| formula | symmetry | method | remark | energy of formation [eV per atom] |
|---|---|---|---|---|
| Co5Pd3 | P-6m2, no. 187 | GGA-PBE | - | 0.1 |
| Pb3S2Se | I4/mmm, no. 139 | PET-MAD-S 1.6 (machine-learned potential) | - | -0.7 |
| YSc4AlN6 | P4mm | PET-OMat-S (machine-learned potential) | - | -1.7 |
| ordered In0.5Sc0.5N | P3m1, no. 156 | r²SCAN | - | -1.0 |
| TaSi4CGe4 | Imm2, no. 44 | GGA-PBE | - | 0.2 |
| SnPtTe4 | P2/m, no. 10 | PBE+D3(BJ) | - | -0.3 |
| HfTa3C4 | C2/m, no. 12 | GGA-PBEsol | - | -0.8 |
| Mg2Sn2HfO8 | C2/m, no. 12 | GGA-PBE | - | -2.3 |
| ordered Mg0.75Cd0.25F2 | Pmmm, no. 47 | SevenNet-l3i5+D3(BJ) (machine-learned potential) | - | -3.2 |
| MgZnAl4Te8 | F-43m, no. 216 | GGA-PBEsol | - | -0.4 |
| GeSi2O6 | C2 | r²SCAN | doubtful: it includes the strain energy of another functional's geometry | -2.6 |
| In4As3P | P-43m | DFT-LDA | - | -0.2 |
| TiTaTe4 | P-3m1, no. 164 | rev-vdW-DF2 | - | -0.5 |
| Cs2Sn2Cl3Br3 | P-4m2, no. 115 | PBEsol+D3 | doubtful: it includes the strain energy of another functional's geometry | -1.7 |
| Ta2W2Se7Te | P3m1 | PBE+D3(BJ) | - | -0.6 |
| NiAgAl2 | R3m, no. 160 | r²SCAN | doubtful: it includes the strain energy of another functional's geometry | 0.0 |
| Li4ZrS3O | Cmc21, no. 36 | RPBE | doubtful: it includes the strain energy of another functional's geometry | -1.6 |
| WZrS4 | P-6m2, no. 187 | PBE+rVV10L | - | -1.1 |
| CaCo2PAs | I4mm, no. 107 | TPSS | doubtful: it includes the strain energy of another functional's geometry | -0.7 |
| ScLuAl2O6 | Pmma | SevenNet-0 (machine-learned potential) | - | -3.3 |
| CuGe2SnO5 | P3m1, no. 156 | rev-vdW-DF2 | - | -1.1 |
| CoCu2Sn | P-6m2, no. 187 | r²SCAN | not the ground state; doubtful: the run may have ended in a false, metastable or unconverged electronic or spin state | 0.4 |
| CrCoAs2 | Pmc21, no. 26 | SCAN | doubtful: it includes the strain energy of another functional's geometry | -0.3 |
| TiWSn6 | C2/m, no. 12 | GGA-PBEsol | doubtful: it includes the strain energy of another functional's geometry | 0.3 |